{"formula": "Cd4MgS5", "sg": "I-4m2", "xc": "r2SCAN meta-GGA", "lowest ω_opt(Γ) (< 0 if imaginary) [cm⁻¹]": 43.16, "direction-averaged optical dielectric constant": 5.073, "mean long-wavelength refractive index": 2.252}
{"formula": "LaPO3", "sg": "R3m", "xc": "PBEsol+D3(BJ)", "computed direct band gap [eV]": 3.303}
{"formula": "IrKTe2", "sg": "P-3m1", "xc": "DFT (PBEsol)", "single-crystal elastic constant C33 [GPa]": 59.25, "single-crystal elastic constant C44 [GPa]": 23.20, "νH": 0.260, "longitudinal sound speed in the polycrystalline material [km/s]": 3.469, "transverse sound velocity vt of the polycrystalline aggregate [km/s]": 1.977, "θD from the mean sound velocity [K]": 216.3}
{"formula": "monoclinic wolframite-type WCuO4", "case": "+3% biaxial strain parallel to (010)", "xc": "DFT-LDA", "remark": "not the ground state", "computed bandgap energy [eV]": 0.00, "lab value": "unstrained WCuO4 (P-1): band gap = 2.3 eV"}
{"formula": "Au2TaScCa", "sg": "I-4m2", "xc": "DFT (PBEsol)", "single-crystal elastic constant C33 [GPa]": 131.6, "single-crystal elastic constant C44 [GPa]": 24.39, "ħω_p (directional average) [eV]": 1.509, "ħω_p,ab [eV]": 1.434, "c-axis Drude plasma frequency [eV]": 1.649, "orientation-averaged ρλ product [10⁻¹⁶ Ω m²]": 41.79}
{"formula": "PdTl2O2", "sg": "Cmc21", "xc": "DFT-LDA", "remark": "doubtful: it includes the strain energy of another functional's geometry", "formation energy [eV per atom]": -0.67}
{"formula": "SrPbSe2", "sg": "R-3m", "xc": "DFT (PBEsol)", "remark": "without LO-TO splitting", "highest optical phonon frequency at Γ [cm⁻¹]": 146}
{"formula": "Al3Ni2Pt", "sg": "P4/mmm", "xc": "BEEF-vdW", "volume per atom [Å^3/atom]": 13.1}
{"formula": "Mn3CrHf2", "sg": "R-3m", "case": "uniaxial strain ∥ [1-100]: -1.5%", "xc": "r2SCAN meta-GGA", "remark": "doubtful", "average lateral strain [%]": 0.166}
{"formula": "Al7GaC2O8", "sg": "Cm", "xc": "HSE06 hybrid DFT", "computed bandgap energy [eV]": 5.02}
{"formula": "ZnVCaF6", "sg": "P312", "case": "+3.6% biaxial strain parallel to (0001)", "xc": "DFT (PBEsol)", "maximum local spin moment [μB]": 2.354, "strain-induced change in total energy [meV per atom]": 9.228, "avg. in-plane stress (+ = tension) [GPa]": 3.244}
{"formula": "VWTiC3", "sg": "P3m1", "xc": "SevenNet-l3i5 (machine-learned potential)", "incompressibility [GPa]": 319}
{"formula": "AlInB2P4", "sg": "Pm", "xc": "GAM", "computed direct band gap [eV]": 0.740}
{"formula": "Al2In3N2P3", "sg": "R3m", "xc": "MACE-MPA-0 (machine-learned potential)", "formation energy [eV per atom]": -0.25}
{"formula": "Ba2AsCl", "sg": "P4/mmm", "xc": "r²SCAN0", "computed direct band gap [eV]": 1.113}
{"formula": "Bi3AuO6", "sg": "P2/m", "xc": "DFT-LDA", "me* [mₑ]": 1.03}